Simulation summary

When F-43m BP(110) covered by Pnnm CuSe2(010) is calculated with r2SCAN+rVV10, the shortest distance across the interface is 2.04 Å and the interface dipole Δ is 0.0630 eV.